Computed values

Formula  Space group  Case  Method  Calculated electronic band gap [eV]
Fr₂KAlCl₆(110) slab  #225  7.5 Å thick  PBEsol  4.09
FrRbK2Br2Cl2  P2/m  -  WC  4.37